Simulation summary

According to DFT (r2SCAN), Bi3Rh9Si2Y3 (P-62m) has an ωp of 3.40 eV, an rms Fermi velocity ⟨v_F²⟩^(1/2) of 4.35 ×10⁵ m/s, a bulk resistivity × electron mean free path of 23.1 ×10⁻¹⁶ Ω m², a lowest Drude plasma frequency of 1.38 eV, an ωp,max of 5.56 eV and a product of bulk resistivity and mean free path (ρ0λ) along the optimal axis of 9.34 ×10⁻¹⁶ Ω m². At the DFT (r2SCAN) level, Ti3Au2Ga3 intermetallic (Immm) shows an ωp of 2.95 eV, an rms Fermi velocity ⟨v_F²⟩^(1/2) of 2.99 ×10⁵ m/s, a bulk resistivity × electron mean free path of 18.6 ×10⁻¹⁶ Ω m², a lowest Drude plasma frequency of 2.42 eV, an ωp,max of 3.51 eV and a product of bulk resistivity and mean free path (ρ0λ) along the optimal axis of 14.9 ×10⁻¹⁶ Ω m². At the DFT (r2SCAN) level, AtC2Ca2 (C2/c) shows an ωp of 2.18 eV, an rms Fermi velocity ⟨v_F²⟩^(1/2) of 2.78 ×10⁵ m/s, a bulk resistivity × electron mean free path of 31.1 ×10⁻¹⁶ Ω m², a lowest Drude plasma frequency of 1.52 eV, an ωp,max of 2.50 eV and a product of bulk resistivity and mean free path (ρ0λ) along the optimal axis of 25.3 ×10⁻¹⁶ Ω m². At the DFT (r2SCAN) level, the tantalum molybdenum gallium carbide TaMo3Ga2C2 (P3m1) shows an ωp of 4.64 eV, an rms Fermi velocity ⟨v_F²⟩^(1/2) of 4.53 ×10⁵ m/s, a bulk resistivity × electron mean free path of 11.3 ×10⁻¹⁶ Ω m², a lowest Drude plasma frequency of 2.47 eV, an ωp,max of 5.41 eV and a product of bulk resistivity and mean free path (ρ0λ) along the optimal axis of 8.67 ×10⁻¹⁶ Ω m². At the DFT (r2SCAN) level, Y3Pd12Al (P4/mmm) shows an ωp of 3.45 eV, an rms Fermi velocity ⟨v_F²⟩^(1/2) of 3.56 ×10⁵ m/s, a bulk resistivity × electron mean free path of 17.4 ×10⁻¹⁶ Ω m², a lowest Drude plasma frequency of 2.83 eV, an ωp,max of 3.72 eV and a product of bulk resistivity and mean free path (ρ0λ) along the optimal axis of 15.3 ×10⁻¹⁶ Ω m². According to r²SCAN+rVV10, La4P3 (R-3m) has an ωp of 1.72 eV, an rms Fermi velocity ⟨v_F²⟩^(1/2) of 2.85 ×10⁵ m/s, a bulk resistivity × electron mean free path of 54.0 ×10⁻¹⁶ Ω m², a lowest Drude plasma frequency of 1.28 eV, an ωp,max of 1.90 eV and a product of bulk resistivity and mean free path (ρ0λ) along the optimal axis of 45.2 ×10⁻¹⁶ Ω m². According to DFT (r2SCAN), CaLaNi4In2 (Pmm2) has an ωp of 3.64 eV, an rms Fermi velocity ⟨v_F²⟩^(1/2) of 3.65 ×10⁵ m/s, a bulk resistivity × electron mean free path of 14.8 ×10⁻¹⁶ Ω m², a lowest Drude plasma frequency of 3.54 eV, an ωp,max of 3.75 eV and a product of bulk resistivity and mean free path (ρ0λ) along the optimal axis of 13.6 ×10⁻¹⁶ Ω m². At the DFT (r2SCAN) level, Cu4Au3 intermetallic (Immm) shows an ωp of 7.55 eV, an rms Fermi velocity ⟨v_F²⟩^(1/2) of 10.5 ×10⁵ m/s, a bulk resistivity × electron mean free path of 9.62 ×10⁻¹⁶ Ω m², a lowest Drude plasma frequency of 7.02 eV, an ωp,max of 8.01 eV and a product of bulk resistivity and mean free path (ρ0λ) along the optimal axis of 8.66 ×10⁻¹⁶ Ω m².